Computed values

Formula & Case & Method & Ionization potential [eV] \\
\hline
MoSe$_2$ & two-dimensional crystal, ε$_{biax}$ = +2.25% in plane & PBEsol & 5.47 \\